Computed values

At the transition-state theory on RPBE//r2SCAN+rVV10 level, the ligand transfer F* + CH3OH → OCH3* + HF, which hands OCH3 to a top Zn atom (originally bonded to 4 F and 1 O) on fluorinated ZnO(10-10) in the wurtzite structure, 11.9×10¹⁴ F/cm² (1.34 nm² cell) (remark: r2SCAN+rVV10 missed its lab check on barriers; a higher saddle may lie on the way; the surface is metastable, as it has a lower form) shows a log10 of the reaction rate per free site (s⁻¹) from the gas at 1 Torr and 150 °C of -1.8, a log10 of the reaction rate per free site (s⁻¹) from the gas at 1 Torr and 250 °C of -1.0 and a log10 of the reaction rate per free site (s⁻¹) from the gas at 1 Torr and 350 °C of -0.5.

At the transition-state theory on r2SCAN+rVV10 level, the reaction GeH4 → GeH3* + H* (dissociative adsorption) on bare Al(111) (1.10 nm² cell) (remark: this method missed its lab check on barriers) shows a log10 of the reaction rate per free site in s⁻¹ from the gas at 1 Torr and 100 °C of -2.1, a log10 of the reaction rate per free site in s⁻¹ from the gas at 1 Torr and 200 °C of -0.9, a log10 of the reaction rate per free site in s⁻¹ from the gas at 1 Torr and 300 °C of -0.1, a log10 of the reaction rate per free site in s⁻¹ from the gas at 1 Torr and 400 °C of 0.6, a log10 k_ads→TS (k in s⁻¹) at 100 °C of 4.2 and a log10 k_ads→TS (k in s⁻¹) at 200 °C of 5.8.

At the transition-state theory on HSE06-D3(BJ)//r2SCAN+rVV10 with a ωB97M-V cluster correction level, the reaction Zn-O-H* + GaMe3 → Zn-O-GaMe2* + CH4 (next cycle's ligand exchange; following O-H* + ZnMe2 → O-ZnMe* + CH4 and then O-ZnMe* + H2O → O-Zn(OH)* + CH4; the grafted Zn is bonded to one O and one OH of the surface) on (101) surface of α-cristobalite SiO₂ with 4.9 Q³ silanols per nm² (1.63 nm² cell) (remark: r2SCAN+rVV10 missed its lab check on barriers; a higher saddle may lie on the way; a lower path may exist) shows a log10 of the reaction rate per free site (s⁻¹) from the gas phase at 1 Torr and 200 °C of -1.7, a log10 of the reaction rate per free site (s⁻¹) from the gas phase at 1 Torr and 300 °C of -1.3, a log10 of the reaction rate per free site (s⁻¹) from the gas phase at 1 Torr and 400 °C of -1.0, a log10 surface reaction rate constant (s⁻¹, from the adsorbed state, 100 °C) of -4.5, a log10 surface reaction rate constant (s⁻¹, from the adsorbed state, 200 °C) of -0.9 and a log10 surface reaction rate constant (s⁻¹, from the adsorbed state, 300 °C) of 1.4.

At the transition-state theory on rev-vdW-DF2//r2SCAN+rVV10 level, the reaction AsH3(g) → AsH2* + H* (dissociative adsorption; AsH2 goes to the Ga atom and H to the Sb atom) at two bonded surface atoms (bare Ga and bare Sb) on clean GaAs(110) (1.35 nm² cell) (remark: r2SCAN+rVV10 missed its lab check on barriers) shows a log10 of the reaction rate per free site in s⁻¹ from the gas at 1 Torr and 400 °C of -1.2, a log10 of the reaction rate per free site in s⁻¹ from the gas at 1 Torr and 550 °C of -0.4, a log10 of the reaction rate per free site in s⁻¹ from the gas at 1 Torr and 700 °C of 0.2, a log10 k_ads→TS (k in s⁻¹) at 400 °C of 5.9, a log10 k_ads→TS (k in s⁻¹) at 550 °C of 7.2 and a log10 k_ads→TS (k in s⁻¹) at 700 °C of 8.1.

According to transition-state theory on r2SCAN+rVV10, the reaction AsH3(g) → AsH2* + H* (dissociative adsorption; AsH2 goes to the Al atom and H to the N atom) at two bonded surface atoms (bare Al and bare N) on bare AlN (10-10) surface (1.23 nm² cell) (remark: this method missed its lab check on barriers) has a log10 of the reaction rate per free site (s⁻¹) from the gas phase at 1 Torr and 1100 °C of 4.2, a log10 of the reaction rate per free site (s⁻¹) from the gas phase at 1 Torr and 1350 °C of 4.3, a log10 of the reaction rate per free site (s⁻¹) from the gas phase at 1 Torr and 1600 °C of 4.3, a log10 surface reaction rate constant (s⁻¹, from the adsorbed state, 1100 °C) of 11.1, a log10 surface reaction rate constant (s⁻¹, from the adsorbed state, 1350 °C) of 11.5 and a log10 surface reaction rate constant (s⁻¹, from the adsorbed state, 1600 °C) of 11.9.

At the transition-state theory on ωB97M-V//r2SCAN+rVV10 level, the reaction AsH3(g) + Cl* → AsH2* + HCl(g) (exchange with a surface group; the molecule's H atom bonds to the surface group's Cl atom, and the rest of the molecule stays on the surface) at a surface In atom on otherwise clean InP(111)A-2×2 (a neighbouring P bears H, 1.80 nm² cell) (remark: not checked against measurements; the barrier may be largely the molecule's release from another site; the products lie above the transition state; the saddle may be that of another motion) shows a log10 of the reaction rate per free site in s⁻¹ from the gas at 1 Torr and 400 °C of -1.8, a log10 of the reaction rate per free site in s⁻¹ from the gas at 1 Torr and 550 °C of -0.9, a log10 of the reaction rate per free site in s⁻¹ from the gas at 1 Torr and 700 °C of -0.2, a log10 k_ads→TS (k in s⁻¹) at 400 °C of 4.4, a log10 k_ads→TS (k in s⁻¹) at 550 °C of 5.9 and a log10 k_ads→TS (k in s⁻¹) at 700 °C of 7.0.

At the transition-state theory on HSE06-D3(BJ)//r2SCAN+rVV10 with a ωB97M-V cluster correction level, the etch step (*N)3Si(NH2) + HF(g) → (*N)3SiF + NH3(g) (HF replacing NH2, with a neighbouring group of the surface as the proton's relay) on amorphous Si3N4 with 4.3 NH2 and 4.3 NH per nm² (at the Si that starts bonded to N at 1.72, N at 1.75, N at 1.77 and N at 1.77 Å, whose 1.72 Å bond breaks, 1.16 nm² cell) (remark: r2SCAN+rVV10 missed its lab check on barriers; its edge-sharing tetrahedra may be unusually reactive; one patch of a glass that a learned potential made; one site of one small amorphous model; the surface is metastable, as it has a lower form; this method's largest rise lies between other states) shows a log10 of the reaction rate per free site in s⁻¹ from the gas phase at 1 Torr and 250 °C of -2.9, a log10 of the reaction rate per free site in s⁻¹ from the gas phase at 1 Torr and 600 °C of -1.1, a log10 of the elementary-step rate constant in s⁻¹ from the adsorbed state at T = 25 °C of -10.0, a log10 of the elementary-step rate constant in s⁻¹ from the adsorbed state at T = 250 °C of -0.6 and a log10 of the elementary-step rate constant in s⁻¹ from the adsorbed state at T = 600 °C of 4.4.

According to transition-state theory on r2SCAN+rVV10, the reaction O-Ta(NMe2)4* + H2O → O-Ta(NMe2)3(OH)* + HNMe2 (co-reactant's ligand exchange; following O-H* + Ta(NMe2)5 → O-Ta(NMe2)4* + HNMe2; the grafted Ta is bonded to one O of the surface) on hydroxylated (0001) surface of hexagonal La₂O₃ with 10.0 OH groups per nm² (1.20 nm² cell) (remark: this method missed its lab check on barriers; a higher saddle may lie on the way; the barrier may be largely the molecule's release from another site) has a log10 of the reaction rate per free site in s⁻¹ from the gas at 1 Torr and 200 °C of 3.0, a log10 of the reaction rate per free site in s⁻¹ from the gas at 1 Torr and 300 °C of 2.8, a log10 of the reaction rate per free site in s⁻¹ from the gas at 1 Torr and 400 °C of 2.8, a log10 k_ads→TS (k in s⁻¹) at 100 °C of 2.3, a log10 k_ads→TS (k in s⁻¹) at 200 °C of 4.6 and a log10 k_ads→TS (k in s⁻¹) at 300 °C of 6.0.

At the transition-state theory on ωB97M-V//r2SCAN+rVV10 level, the ligand transfer Cl* + Zn(CH3)2 → CH3* + ZnCl(CH3), which hands CH3 to a top Cu atom (originally bonded to 3 Cl) on CuCl(110) facet (1.60 nm² cell) (remark: r2SCAN+rVV10 missed its lab check on barriers; a lower path may exist; the products lie above the transition state; the whole slab distorted, so it may not be the real surface) shows a log10 of the reaction rate per free site (s⁻¹) from the gas at 1 Torr and 150 °C of -4.2, a log10 of the reaction rate per free site (s⁻¹) from the gas at 1 Torr and 250 °C of -3.1, a log10 of the reaction rate per free site (s⁻¹) from the gas at 1 Torr and 350 °C of -2.4, a log10 k_ads→TS (s⁻¹) at 150 °C, adsorbed state as reactant of 5.3, a log10 k_ads→TS (s⁻¹) at 250 °C, adsorbed state as reactant of 6.9 and a log10 k_ads→TS (s⁻¹) at 350 °C, adsorbed state as reactant of 8.0.

At the transition-state theory on HSE06-D3(BJ)//r2SCAN+rVV10 level, the etch step (*Ge)(*GeH)2GeBr + HBr(g) → (*GeH)2GeBr2 + *GeH (HBr breaking the Ge-Ge back bond) on Ge(110) with a monolayer of H (one on each outermost Ge atom) (1.36 nm² cell) (remark: r2SCAN+rVV10 missed its lab check on barriers) shows a log10 of the reaction rate per free site in s⁻¹ from the gas phase at 1 Torr and 25 °C of -25.7, a log10 of the reaction rate per free site in s⁻¹ from the gas phase at 1 Torr and 250 °C of -13.1, a log10 of the reaction rate per free site in s⁻¹ from the gas phase at 1 Torr and 600 °C of -6.3, a log10 of the elementary-step rate constant in s⁻¹ from the adsorbed state at T = 25 °C of -20.2, a log10 of the elementary-step rate constant in s⁻¹ from the adsorbed state at T = 250 °C of -6.0 and a log10 of the elementary-step rate constant in s⁻¹ from the adsorbed state at T = 600 °C of 1.6.

According to transition-state theory on r2SCAN+rVV10, the etch step CF3I(g) → CF3 (on 1 Ga) + I (on 1 Ga), where the CF3 is held only through its F, with no bond from its C to the surface (CF3I breaking its C-I bond) on bare GaN(10-10) (0.99 nm² cell) (remark: not checked against measurements) has a log10 of the reaction rate per free site in s⁻¹ from the gas phase at 1 Torr and 250 °C of -0.1, a log10 of the reaction rate per free site in s⁻¹ from the gas phase at 1 Torr and 600 °C of 1.1, a log10 of the elementary-step rate constant in s⁻¹ from the adsorbed state at T = 25 °C of -6.6, a log10 of the elementary-step rate constant in s⁻¹ from the adsorbed state at T = 250 °C of 2.1 and a log10 of the elementary-step rate constant in s⁻¹ from the adsorbed state at T = 600 °C of 6.8.

At the transition-state theory on HSE06-D3(BJ)//r2SCAN+rVV10 with a ωB97M-V cluster correction level, the etch step Cl2(g) → Cl (on the site's neighbour Si) + Cl (on the site's own Si), with the surface's Si-Si parted (the first reaction of Cl2 near the Si-Si back bond of (*Si)(*SiH)2SiH) on Si(110) with a monolayer of H (one on each outermost Si atom) (1.25 nm² cell) (remark: r2SCAN+rVV10 missed its lab check on barriers; another bond may react more easily) shows a log10 of the reaction rate per free site in s⁻¹ from the gas phase at 1 Torr and 25 °C of -15.5, a log10 of the reaction rate per free site in s⁻¹ from the gas phase at 1 Torr and 250 °C of -7.6, a log10 of the reaction rate per free site in s⁻¹ from the gas phase at 1 Torr and 600 °C of -3.3 and a log10 of the elementary-step rate constant in s⁻¹ from the adsorbed state at T = 25 °C of -7.8.

According to transition-state theory on HSE06-D3(BJ)//r2SCAN+rVV10, the reaction H2O(g) → OH* + H* (dissociative adsorption; OH goes to the Ga atom and H to the As atom) at two bonded surface atoms (bare Ga and bare As) on adsorbate-free GaAs(111)A in its (2×2) phase (1.66 nm² cell) (remark: r2SCAN+rVV10 missed its lab check on barriers) has a log10 of the reaction rate per free site in s⁻¹ from the gas at 1 Torr and 400 °C of -3.6, a log10 of the reaction rate per free site in s⁻¹ from the gas at 1 Torr and 550 °C of -2.4, a log10 of the reaction rate per free site in s⁻¹ from the gas at 1 Torr and 700 °C of -1.6, a log10 k_ads→TS (k in s⁻¹) at 400 °C of 3.0, a log10 k_ads→TS (k in s⁻¹) at 550 °C of 4.7 and a log10 k_ads→TS (k in s⁻¹) at 700 °C of 5.8.

According to transition-state theory on r2SCAN+rVV10, the reaction H2O(g) → OH* + H* (dissociative adsorption; OH goes to the Al atom and H to the Sb atom) at two bonded surface atoms (bare Al and bare Sb) on bare AlSb(110) (1.61 nm² cell) (remark: this method missed its lab check on barriers) has a log10 of the reaction rate per free site in s⁻¹ from the gas at 1 Torr and 400 °C of 4.1, a log10 of the reaction rate per free site in s⁻¹ from the gas at 1 Torr and 550 °C of 3.9, a log10 of the reaction rate per free site in s⁻¹ from the gas at 1 Torr and 700 °C of 3.8, a log10 k_ads→TS (k in s⁻¹) at 400 °C of 5.9, a log10 k_ads→TS (k in s⁻¹) at 550 °C of 7.3 and a log10 k_ads→TS (k in s⁻¹) at 700 °C of 8.2.

According to transition-state theory on RPBE//r2SCAN+rVV10, the etch step (*C)2SiH2 + H(g) → (*C)SiH3 + *C• (H• breaking the Si-C back bond, from the Si side; once the site has reacted with 1 H2) on (0001) face of 4H-SiC with one hydrogen atom bonded to every surface silicon atom (0.98 nm² cell) (remark: r2SCAN+rVV10 missed its lab check on barriers; a lower path may exist; on the hexagonally stacked one of this polytype's two terraces; semilocal DFT tends to lower or remove radicals' barriers) has a log10 of the reaction rate per free site in s⁻¹ from the gas phase at 1 Torr and 25 °C of 0.9.

At the transition-state theory on rev-vdW-DF2//r2SCAN+rVV10 level, the ligand transfer F* + SiBr(CH3)3 → Br* + SiF(CH3)3, which hands Br to a top La atom (originally bonded to 9 F) on LaF₃(0001) facet (1.33 nm² cell) (remark: r2SCAN+rVV10 missed its lab check on barriers) shows a log10 of the reaction rate per free site (s⁻¹) from the gas at 1 Torr and 150 °C of -4.6, a log10 of the reaction rate per free site (s⁻¹) from the gas at 1 Torr and 250 °C of -3.8, a log10 of the reaction rate per free site (s⁻¹) from the gas at 1 Torr and 350 °C of -3.2, a log10 k_ads→TS (s⁻¹) at 150 °C, adsorbed state as reactant of 2.2, a log10 k_ads→TS (s⁻¹) at 250 °C, adsorbed state as reactant of 3.9 and a log10 k_ads→TS (s⁻¹) at 350 °C, adsorbed state as reactant of 5.1.

At the transition-state theory on r2SCAN+rVV10 level, the ligand transfer F* + Al(CH3)3 → CH3* + AlF(CH3)2, which hands CH3 to a top Hf atom (originally bonded to 5 F and 3 O; already with 1 CH3 in place of as many F) on fluorinated (-111) facet of m-HfO₂ carrying 18.3 F per square nanometre (1.31 nm² cell) (remark: this method missed its lab check on barriers; a higher saddle may lie on the way; a surface atom is also pulled from its site; the products lie above the transition state; the starting surface has a lower form; the surface is metastable, as it has a lower form) shows a log10 of the reaction rate per free site (s⁻¹) from the gas at 1 Torr and 150 °C of -2.3, a log10 of the reaction rate per free site (s⁻¹) from the gas at 1 Torr and 250 °C of -2.1, a log10 of the reaction rate per free site (s⁻¹) from the gas at 1 Torr and 350 °C of -1.9, a log10 k_ads→TS (s⁻¹) at 150 °C, adsorbed state as reactant of 1.1, a log10 k_ads→TS (s⁻¹) at 250 °C, adsorbed state as reactant of 3.0 and a log10 k_ads→TS (s⁻¹) at 350 °C, adsorbed state as reactant of 4.3.

At the transition-state theory on r2SCAN+rVV10 level, the reaction GaCl3(g) + H* → GaCl2* + HCl(g) (exchange with a surface group; the two bonds swap partners) at a surface Sn atom next to Ge on H-covered Ge(001)-2×1 (2.56 nm² cell) (remark: not checked against measurements) shows a log10 of the reaction rate per free site in s⁻¹ from the gas at 1 Torr and 300 °C of 0.4, a log10 of the reaction rate per free site in s⁻¹ from the gas at 1 Torr and 400 °C of 0.6, a log10 of the reaction rate per free site in s⁻¹ from the gas at 1 Torr and 500 °C of 0.9, a log10 k_ads→TS (k in s⁻¹) at 300 °C of 4.2, a log10 k_ads→TS (k in s⁻¹) at 400 °C of 5.5 and a log10 k_ads→TS (k in s⁻¹) at 500 °C of 6.5.

At the transition-state theory on HSE06-D3(BJ)//r2SCAN+rVV10 with a ωB97M-V cluster correction level, the reaction Ga(CH3)3(g) + H* → Ga(CH3)2* + CH4(g) (exchange with a surface group; the two bonds swap partners) at a surface Ge atom next to Ge on (2×1) phase of H-capped Si(001) (2.36 nm² cell) (remark: not checked against measurements) shows a log10 of the reaction rate per free site (s⁻¹) from the gas phase at 1 Torr and 400 °C of -4.3, a log10 of the reaction rate per free site (s⁻¹) from the gas phase at 1 Torr and 600 °C of -3.0, a log10 of the reaction rate per free site (s⁻¹) from the gas phase at 1 Torr and 800 °C of -2.1, a log10 of the reaction rate per free site (s⁻¹) from the gas phase at 1 Torr and 1000 °C of -1.5, a log10 surface reaction rate constant (s⁻¹, from the adsorbed state, 400 °C) of 3.3 and a log10 surface reaction rate constant (s⁻¹, from the adsorbed state, 600 °C) of 5.2.

At the transition-state theory on rev-vdW-DF2//r2SCAN+rVV10 level, the etch step CH3Cl(g) → CH3 (on 1 O) + Cl (on 1 W) (CH3Cl breaking its C-Cl bond) on bare monoclinic WO3(001) (1.08 nm² cell) (remark: not checked against measurements) shows a log10 of the reaction rate per free site (s⁻¹) from the gas at 1 Torr and 25 °C of -17.9.

According to transition-state theory on rev-vdW-DF2//r2SCAN+rVV10, the reaction H2O(g) → OH* + H* (dissociative adsorption; OH goes to the Ga atom and H to the P atom) at two bonded surface atoms (bare Ga and bare P) on bare GaP (110) surface (1.25 nm² cell) (remark: r2SCAN+rVV10 missed its lab check on barriers) has a log10 of the reaction rate per free site (s⁻¹) from the gas phase at 1 Torr and 400 °C of -0.9, a log10 of the reaction rate per free site (s⁻¹) from the gas phase at 1 Torr and 550 °C of -0.3, a log10 of the reaction rate per free site (s⁻¹) from the gas phase at 1 Torr and 700 °C of 0.2, a log10 surface reaction rate constant (s⁻¹, from the adsorbed state, 400 °C) of 3.2, a log10 surface reaction rate constant (s⁻¹, from the adsorbed state, 550 °C) of 5.1 and a log10 surface reaction rate constant (s⁻¹, from the adsorbed state, 700 °C) of 6.3.

At the transition-state theory on RPBE//r2SCAN+rVV10 level, the reaction WF6 → WF5* + F* (dissociative adsorption) on bare Ir(111) surface (1.02 nm² cell) (remark: r2SCAN+rVV10 missed its lab check on barriers; the saddle may be that of another motion) shows a log10 of the reaction rate per free site in s⁻¹ from the gas at 1 Torr and 100 °C of -23.4, a log10 of the reaction rate per free site in s⁻¹ from the gas at 1 Torr and 200 °C of -18.2, a log10 of the reaction rate per free site in s⁻¹ from the gas at 1 Torr and 300 °C of -14.8 and a log10 of the reaction rate per free site in s⁻¹ from the gas at 1 Torr and 400 °C of -12.3.

At the transition-state theory on ωB97M-V//r2SCAN+rVV10 level, the ligand transfer F* + B(CH3)3 → CH3* + BF(CH3)2, which hands CH3 to a top Al atom (originally bonded to 5 F) on (11-20) facet of α-AlF₃ (1.39 nm² cell) (remark: r2SCAN+rVV10 missed its lab check on barriers; the products lie above the transition state) shows a log10 of the reaction rate per free site (s⁻¹) from the gas at 1 Torr and 150 °C of 2.1, a log10 of the reaction rate per free site (s⁻¹) from the gas at 1 Torr and 250 °C of 1.7, a log10 of the reaction rate per free site (s⁻¹) from the gas at 1 Torr and 350 °C of 1.4, a log10 k_ads→TS (s⁻¹) at 150 °C, adsorbed state as reactant of 9.3, a log10 k_ads→TS (s⁻¹) at 250 °C, adsorbed state as reactant of 10.2 and a log10 k_ads→TS (s⁻¹) at 350 °C, adsorbed state as reactant of 10.9.

According to transition-state theory on ωB97M-V//r2SCAN+rVV10, the ligand transfer F* + TiCl4 → Cl* + TiFCl3, which hands Cl to a top Zr atom (originally bonded to 6 F; already with 1 Cl in place of as many F) on beta-ZrF₄ (100) (1.54 nm² cell) (remark: r2SCAN+rVV10 missed its lab check on barriers; a higher saddle may lie on the way; a lower path may exist; the products lie above the transition state) has a log10 of the reaction rate per free site (s⁻¹) from the gas at 1 Torr and 150 °C of -1.6, a log10 of the reaction rate per free site (s⁻¹) from the gas at 1 Torr and 250 °C of -1.2, a log10 of the reaction rate per free site (s⁻¹) from the gas at 1 Torr and 350 °C of -0.9, a log10 k_ads→TS (s⁻¹) at 150 °C, adsorbed state as reactant of 2.0, a log10 k_ads→TS (s⁻¹) at 250 °C, adsorbed state as reactant of 4.1 and a log10 k_ads→TS (s⁻¹) at 350 °C, adsorbed state as reactant of 5.4.

At the transition-state theory on rev-vdW-DF2//r2SCAN+rVV10 level, the ligand transfer F* + HBr → Br* + HF, which hands Br to a top Li atom (originally bonded to 5 F) on LiF(100) (1.18 nm² cell) (remark: r2SCAN+rVV10 missed its lab check on barriers; a lower path may exist; the saddle may be that of another motion) shows a log10 of the reaction rate per free site (s⁻¹) from the gas at 1 Torr and 150 °C of -4.2, a log10 of the reaction rate per free site (s⁻¹) from the gas at 1 Torr and 250 °C of -2.8, a log10 of the reaction rate per free site (s⁻¹) from the gas at 1 Torr and 350 °C of -1.9, a log10 k_ads→TS (s⁻¹) at 150 °C, adsorbed state as reactant of 3.1, a log10 k_ads→TS (s⁻¹) at 250 °C, adsorbed state as reactant of 4.9 and a log10 k_ads→TS (s⁻¹) at 350 °C, adsorbed state as reactant of 6.2.

According to transition-state theory on HSE06-D3(BJ)//r2SCAN+rVV10 with a ωB97M-V cluster correction, the etch step (*C)2(*CH)CH + HF(g) → (*C)(*CH)CHF + *CH (HF breaking the C-C back bond) on diamond(100)-(2×1) with each dimer atom capped by one H (1.01 nm² cell) (remark: r2SCAN+rVV10 missed its lab check on barriers) has a log10 of the reaction rate per free site in s⁻¹ from the gas phase at 1 Torr and 25 °C of -76.8, a log10 of the reaction rate per free site in s⁻¹ from the gas phase at 1 Torr and 250 °C of -42.7, a log10 of the reaction rate per free site in s⁻¹ from the gas phase at 1 Torr and 600 °C of -24.5 and a log10 of the elementary-step rate constant in s⁻¹ from the adsorbed state at T = 25 °C of -70.3.

At the transition-state theory on rev-vdW-DF2//r2SCAN+rVV10 level, the etch step HCl(g) → Cl (on 1 Zn) + H (on 1 S), with the surface's Zn-S parted (HCl splitting its H-Cl bond, starting over Zn and S) on bare zinc-blende ZnS(110) (1.22 nm² cell) (remark: not checked against measurements; a lower path may exist) shows a log10 of the reaction rate per free site in s⁻¹ from the gas phase at 1 Torr and 25 °C of 1.8, a log10 of the reaction rate per free site in s⁻¹ from the gas phase at 1 Torr and 250 °C of 2.2, a log10 of the reaction rate per free site in s⁻¹ from the gas phase at 1 Torr and 600 °C of 2.6, a log10 of the elementary-step rate constant in s⁻¹ from the adsorbed state at T = 25 °C of 3.3, a log10 of the elementary-step rate constant in s⁻¹ from the adsorbed state at T = 250 °C of 7.5 and a log10 of the elementary-step rate constant in s⁻¹ from the adsorbed state at T = 600 °C of 9.7.

According to transition-state theory on r2SCAN+rVV10, the etch step *TiF + HCl(g) → *TiF-Cl + H (on 1 O), where Cl is shared with Ti (HCl splitting its H-Cl bond) on anatase TiO₂(101), fluorinated, with 5.2 terminal F and 5.2 bridging F nm⁻² (at a site with one Ti that starts bonded to O at 1.86, O at 1.93, O at 1.93, O at 1.96, O at 2.00 and F at 1.98 Å, 1.16 nm² cell) (remark: not checked against measurements; a lower path may exist) has a log10 of the reaction rate per free site in s⁻¹ from the gas phase at 1 Torr and 25 °C of -27.7, a log10 of the reaction rate per free site in s⁻¹ from the gas phase at 1 Torr and 250 °C of -14.9, a log10 of the reaction rate per free site in s⁻¹ from the gas phase at 1 Torr and 600 °C of -8.0, a log10 of the elementary-step rate constant in s⁻¹ from the adsorbed state at T = 25 °C of -21.8 and a log10 of the elementary-step rate constant in s⁻¹ from the adsorbed state at T = 250 °C of -7.8.

According to transition-state theory on r2SCAN+rVV10, the reaction SiH3CH3(g) → SiH2CH3* + H* (dissociative adsorption; SiH2CH3 goes to the P atom and H to the Ge atom) at the two atoms of one dimer (bare Ge and bare P) on clean Ge(001)-2×1 (2.56 nm² cell) (remark: this method missed its lab check on barriers) has a log10 of the reaction rate per free site in s⁻¹ from the gas at 1 Torr and 300 °C of 1.0, a log10 of the reaction rate per free site in s⁻¹ from the gas at 1 Torr and 400 °C of 1.1, a log10 of the reaction rate per free site in s⁻¹ from the gas at 1 Torr and 500 °C of 1.1, a log10 k_ads→TS (k in s⁻¹) at 300 °C of 8.5, a log10 k_ads→TS (k in s⁻¹) at 400 °C of 9.0 and a log10 k_ads→TS (k in s⁻¹) at 500 °C of 9.4.